Calculated properties

formula, space group, case, theory, remark, result
Pb3Ir2Te3, R-3, H(i) defect, "r2SCAN+rVV10, against HSE06's band edges", -, "donor ionization energy ΔED from the conduction band edge 0.09 eV; energy of the defect's acceptor level (E_VBM = 0) 0.44 eV; trap depth of the deepest defect level, relative to the nearest band edge 0.09 eV; defect formation energy of interstitial hydrogen in the +1 charge state for EF at the top of the valence band 1.03 eV"
CaNb2O6, P21/c, interstitial H, "r2SCAN, against HSE06's band edges", -, "donor ionization energy ΔED from the conduction band edge 0.56 eV; energy of the defect's acceptor level (E_VBM = 0) 4.17 eV; trap depth of the deepest defect level, relative to the nearest band edge 0.56 eV; H⁺ interstitial formation energy at the top of the valence band (chemical potential from H2 gas) -2.61 eV"
chalcopyrite zinc silicon nitride, -, Ag(i) defect, a hydrogen-like model (on r2SCAN's band mass), a hydrogen-like estimate, donor ionization energy ΔED from the conduction band edge 0.06 eV
CuGaSnSeS3, C2/m, P(S) defect, "r2SCAN, against HSE06's band edges", -, "donor ionization energy ΔED from the conduction band edge 0.47 eV; trap depth of the deepest defect level, relative to the nearest band edge 0.47 eV; energy of the defect's acceptor level (E_VBM = 0) 0.78 eV"
trilithium nitride, Pm-3m, H(i) defect, a hydrogen-like model (on r2SCAN's band mass), a hydrogen-like estimate, "donor ionization energy ΔED from the conduction band edge 0.13 eV; trap depth of the deepest defect level, relative to the nearest band edge 0.13 eV"
InAl2Sb3, P6_3mc, H(i) defect, "r2SCAN+rVV10, against HSE06's band edges", -, "donor ionization energy ΔED from the conduction band edge 1.12 eV; energy of the defect's acceptor level (E_VBM = 0) 0.24 eV; trap depth of the deepest defect level, relative to the nearest band edge 0.24 eV; defect formation energy of interstitial hydrogen in the +1 charge state for EF at the top of the valence band 1.59 eV"
Ba2In2O5, Ima2, interstitial Cu, "r2SCAN, against HSE06's band edges", -, "donor ionization energy ΔED from the conduction band edge 0.02 eV; trap depth of the deepest defect level, relative to the nearest band edge 0.59 eV; energy of the defect's acceptor level (E_VBM = 0) 2.16 eV"
LiAgSiTe3, Cc, interstitial H, "r2SCAN+rVV10, against HSE06's band edges", -, "donor ionization energy ΔED from the conduction band edge 1.28 eV; energy of the defect's acceptor level (E_VBM = 0) 0.55 eV; trap depth of the deepest defect level, relative to the nearest band edge 0.55 eV; defect formation energy of interstitial hydrogen in the +1 charge state for EF at the top of the valence band 0.77 eV"
ZnIr2S4, C2/m, H(i) defect, a hydrogen-like model (on r2SCAN's band mass), a hydrogen-like estimate, "donor ionization energy ΔED from the conduction band edge 0.01 eV; trap depth of the deepest defect level, relative to the nearest band edge 0.01 eV"
BaLaAlTiO6, P4_2/mmc, Na(i) defect, "r2SCAN, against HSE06's band edges", -, "donor ionization energy ΔED from the conduction band edge 0.64 eV; trap depth of the deepest defect level, relative to the nearest band edge 0.64 eV"
GaAlN2, P3m1, F on N's site, "r2SCAN, against HSE06's band edges", -, donor ionization energy ΔED from the conduction band edge 1.44 eV; energy depth of the deepest F-related level 1.44 eV
InAlSiTe4, I222, H(i) defect, "r2SCAN+rVV10, against HSE06's band edges", -, "donor ionization energy ΔED from the conduction band edge 0.81 eV; energy of the defect's acceptor level (E_VBM = 0) 1.02 eV; trap depth of the deepest defect level, relative to the nearest band edge 0.78 eV; defect formation energy of interstitial hydrogen in the +1 charge state for EF at the top of the valence band 0.85 eV"
Na8TiAs4, Fd-3m, interstitial H, "r2SCAN, against HSE06's band edges", -, "donor ionization energy ΔED from the conduction band edge 1.14 eV; trap depth of the deepest defect level, relative to the nearest band edge 0.63 eV; energy of the defect's acceptor level (E_VBM = 0) 0.63 eV"
Bi7As9O24, P1, Ge(As) defect, "r2SCAN+rVV10, against HSE06's band edges", -, "donor ionization energy ΔED from the conduction band edge 1.76 eV; energy of the defect's acceptor level (E_VBM = 0) 1.97 eV; trap depth of the deepest defect level, relative to the nearest band edge 1.76 eV"
h-magnesium monoxide, P6_3/mmc, Cu(i) defect, "r2SCAN, against HSE06's band edges", -, "donor ionization energy ΔED from the conduction band edge 0.71 eV; trap depth of the deepest defect level, relative to the nearest band edge 1.16 eV"
BeSi2CN2, Cm, V on Be's site, "r2SCAN, against HSE06's band edges", -, donor ionization energy ΔED from the conduction band edge 0.81 eV; energy of the defect's acceptor level (E_VBM = 0) 3.56 eV; energy depth of the deepest V-related level 0.87 eV
orthorhombic calcium metatantalate, -, H(i) defect, "r2SCAN, against HSE06's band edges", -, "donor ionization energy ΔED from the conduction band edge 0.66 eV; energy of the defect's acceptor level (E_VBM = 0) 4.46 eV; trap depth of the deepest defect level, relative to the nearest band edge 0.66 eV; H⁺ interstitial formation energy at the top of the valence band (chemical potential from H2 gas) -2.82 eV"
Ga3O4F, Pnnm, H(i) defect, "r2SCAN, against HSE06's band edges", -, "donor ionization energy ΔED from the conduction band edge 0.52 eV; energy of the defect's acceptor level (E_VBM = 0) 4.29 eV; trap depth of the deepest defect level, relative to the nearest band edge 0.52 eV; H⁺ interstitial formation energy at the top of the valence band (chemical potential from H2 gas) -2.56 eV"
SiOS3, P3_1, N(O) defect, "r2SCAN+rVV10, against HSE06's band edges", -, "donor ionization energy ΔED from the conduction band edge 3.38 eV; energy of the defect's acceptor level (E_VBM = 0) 1.33 eV; trap depth of the deepest defect level, relative to the nearest band edge 1.33 eV; acceptor PL peak energy 2.08 eV; classical energy barrier to non-radiative capture at the defect 4.67 eV"
alpha-quartz SiO2, P3121, interstitial H, "r2SCAN, against HSE06's band edges", -, "donor ionization energy ΔED from the conduction band edge 2.72 eV; energy of the defect's acceptor level (E_VBM = 0) 5.06 eV; trap depth of the deepest defect level, relative to the nearest band edge 2.72 eV; H⁺ interstitial formation energy at the top of the valence band (chemical potential from H2 gas) -2.02 eV"
ZnB3N3Te, P-3, H(i) defect, "r2SCAN+rVV10, against HSE06's band edges", -, "donor ionization energy ΔED from the conduction band edge 0.52 eV; energy of the defect's acceptor level (E_VBM = 0) 1.25 eV; trap depth of the deepest defect level, relative to the nearest band edge 0.52 eV; defect formation energy of interstitial hydrogen in the +1 charge state for EF at the top of the valence band 0.75 eV"
InSnI3, R-3, H(i) defect, "r2SCAN+rVV10, against HSE06's band edges", -, "donor ionization energy ΔED from the conduction band edge 1.46 eV; energy of the defect's acceptor level (E_VBM = 0) 0.21 eV; trap depth of the deepest defect level, relative to the nearest band edge 0.21 eV; H⁺ interstitial formation energy at the top of the valence band (chemical potential from H2 gas) 1.35 eV"
B7AsP6, R3, interstitial H, "r2SCAN, against HSE06's band edges", -, "donor ionization energy ΔED from the conduction band edge 0.99 eV; trap depth of the deepest defect level, relative to the nearest band edge 0.96 eV; energy of the defect's acceptor level (E_VBM = 0) 1.33 eV; defect formation energy of interstitial hydrogen in the +1 charge state for EF at the top of the valence band 2.35 eV"
silicon(IV) selenide, I-42d, As(Se) defect, "r2SCAN, against HSE06's band edges", -, "donor ionization energy ΔED from the conduction band edge 2.87 eV; energy of the defect's acceptor level (E_VBM = 0) 1.63 eV; trap depth of the deepest defect level, relative to the nearest band edge 1.63 eV; acceptor PL peak energy 1.40 eV; classical energy barrier to non-radiative capture at the defect 1.35 eV"
CaHf2SiO7, Cmcm, Cl(i) defect, "r2SCAN, against HSE06's band edges", -, "donor ionization energy ΔED from the conduction band edge 3.69 eV; energy of the defect's acceptor level (E_VBM = 0) 2.28 eV; trap depth of the deepest defect level, relative to the nearest band edge 2.28 eV"
cuprous iodide, Pnma, H(i) defect, "r2SCAN, against HSE06's band edges", -, "donor ionization energy ΔED from the conduction band edge 2.05 eV; energy of the defect's acceptor level (E_VBM = 0) 1.20 eV; trap depth of the deepest defect level, relative to the nearest band edge 1.20 eV; defect formation energy of interstitial hydrogen in the +1 charge state for EF at the top of the valence band 1.29 eV"
AgMgCdAlS4, I-4, Pd on Ag's site, "r2SCAN+rVV10, against HSE06's band edges", -, "donor ionization energy ΔED from the conduction band edge 2.10 eV; energy of the defect's acceptor level (E_VBM = 0) 1.94 eV; trap depth of the deepest defect level, relative to the nearest band edge 0.99 eV; acceptor PL peak energy 1.45 eV; classical energy barrier to non-radiative capture at the defect 1.06 eV"
Li2Sr2Sn2Te5, P-3m1, H(i) defect, "r2SCAN+rVV10, against HSE06's band edges", -, "donor ionization energy ΔED from the conduction band edge 0.76 eV; energy of the defect's acceptor level (E_VBM = 0) 0.47 eV; trap depth of the deepest defect level, relative to the nearest band edge 0.47 eV; defect formation energy of interstitial hydrogen in the +1 charge state for EF at the top of the valence band 1.19 eV"
La2MgS4, Fd-3m, Ca(La) defect, "r2SCAN, against HSE06's band edges", -, "donor ionization energy ΔED from the conduction band edge 1.73 eV; energy of the defect's acceptor level (E_VBM = 0) 0.78 eV; trap depth of the deepest defect level, relative to the nearest band edge 0.78 eV; acceptor PL peak energy 1.15 eV; classical energy barrier to non-radiative capture at the defect 0.44 eV"
famatinite In0.25Ga0.75As, -, H(i) defect, "r2SCAN+rVV10, against HSE06's band edges", -, "donor ionization energy ΔED from the conduction band edge 0.31 eV; energy of the defect's acceptor level (E_VBM = 0) 0.76 eV; trap depth of the deepest defect level, relative to the nearest band edge 0.31 eV; defect formation energy of interstitial hydrogen in the +1 charge state for EF at the top of the valence band 1.42 eV"
Ga2Al7As9, P6_3cm, V(Ga) defect, "r2SCAN+rVV10, against HSE06's band edges", -, "donor ionization energy ΔED from the conduction band edge 1.67 eV; energy of the defect's acceptor level (E_VBM = 0) 0.55 eV; trap depth of the deepest defect level, relative to the nearest band edge 0.92 eV"
IrP3O9, P-6c2, H(i) defect, "r2SCAN+rVV10, against HSE06's band edges", -, "donor ionization energy ΔED from the conduction band edge 2.58 eV; energy of the defect's acceptor level (E_VBM = 0) 1.62 eV; trap depth of the deepest defect level, relative to the nearest band edge 1.62 eV; defect formation energy of interstitial hydrogen in the +1 charge state for EF at the top of the valence band 0.11 eV"